DFT results

BeCd$_3$Zn$_2$Te$_6$ (space group #1), neutral lithium at an interstitial site (Li$_{\mathrm{i}}$), 24 atoms per supercell, pure elements as reference
functional: DFT (PBEsol)
remark: doubtful
formation energy: 0.33 eV

NiAg$_2$Cu$_5$ (space group #47), neutral missing nickel atom (v$_{\mathrm{Ni}}$), 32 atoms per supercell, pure elements as reference
functional: SevenNet-l3i5 (machine-learned potential)
formation energy: 1.00 eV

ScNbPt$_2$Sn$_2$ (space group #31), neutral missing scandium atom (v$_{\mathrm{Sc}}$), 24 atoms per supercell, pure elements as reference
functional: SevenNet-0 (machine-learned potential)
formation energy: 2.62 eV

ordered CdS$_{0.4}$Te$_{0.6}$ (space group #44), neutral missing tellurium atom (v$_{\mathrm{Te}}$) (site 1 of 2), 30 atoms per supercell, pure elements as reference
functional: DFT (r2SCAN)
formation energy: 2.69 eV

Ti5CrC2N4 (space group P1), neutral Ti vacancy (site 1 of 5), 24-atom cell, from the pure elements
functional: DFT (r2SCAN)
formation energy: 5.23 eV

ZrTi$_2$GeO$_8$ (space group #21), neutral titanium-on-zirconium antisite defect (Ti$_{\mathrm{Zr}}$), 72 atoms per supercell, pure elements as reference
functional: SevenNet-0 (machine-learned potential)
formation energy: 0.61 eV

PbFCl-type CaHCl (space group #129), neutral missing calcium atom (v$_{\mathrm{Ca}}$), 48 atoms per supercell, pure elements as reference
functional: DFT (PBEsol)
formation energy: 7.78 eV

ordered In$_{0.5}$Ga$_{0.5}$As (space group #26), neutral missing gallium atom (v$_{\mathrm{Ga}}$), 32 atoms per supercell, pure elements as reference
functional: DFT (r2SCAN)
formation energy: 3.66 eV